| Formula | Symmetry | System | Theory | Remark | Result |
|---|---|---|---|---|---|
| La7NdRh2Ag6 | Fmm2 | - | hybrid DFT (HSE06) | - | N(E) within ~0.4 eV of EF 0.699 states/eV per atom; DOS spin polarization near EF -0.11 %; largest single-site spin moment (m_max) 1.030 Bohr magnetons |
| Al3AsSb2 | I-4m2 | neutral Sb vacancy, 54-atom cell, from the pure elements | hybrid DFT (HSE06) | doubtful: it includes the strain energy of another functional's geometry | formation energy E_f 3.78 eV |
| V4Pt5Au | P4/mmm | (110) surface, 3.8 Å film | hybrid DFT (HSE06) | doubtful: it includes the strain energy of another functional's geometry | specific surface energy 2.40 J/m² |
| La2NiGaSi2(100) slab | Imm2 | 8.3 Å film | hybrid DFT (HSE06) | - | N(E) within ~0.2 eV of EF 0.408 states/eV per atom |
| Ru | - | substitutional Y atom (YRu), 1 in 36 | DFT (r2SCAN) | - | N(E) within ~0.4 eV of EF 0.834 states/eV per atom |
| HfSnGe2O8 | Cmmm | - | r²SCAN+rVV10 | - | formation enthalpy -2.31 eV atom⁻¹ |
| RuPt3Cu2Al2 | Fmmm | - | BEEF-vdW | doubtful: the cell and its end members may not have kept one structure | alloy formation enthalpy from the P4/mmm parent compounds Pt2CuAl and Ru2CuAl 20.73 meV per atom |
| TiNbCSn | P-6m2 | - | DFT (r2SCAN) | - | unit-cell edge length a 3.177 Å; length of lattice vector c 13.98 Å |
| Ru7CoAl8 | Cmmm | neutral Co antisite on the Ru site (CoRu) (site 1 of 4), 32-atom cell | vdW-DF-C09 | - | N(E) within ~0.4 eV of EF 0.755 states/eV per atom |
| BaAuAl6 | P4/mmm | - | r²SCAN+SOC | - | N(E) within ~0.4 eV of EF 0.241 states/eV per atom |
| MnCoNiSe3 | P21/m | sheet, 2 layers | rVV10 | doubtful | net spin moment 0.14 Bohr magnetons per atom |
| Ga8PAs7 | Fmm2 | Ge substituting for As (site 1 of 3), 1 in 21 | DFT (r2SCAN) | - | calculated largest gap near EF 1.046 eV; calculated energy separation between the highest filled and lowest empty states 0.000 eV |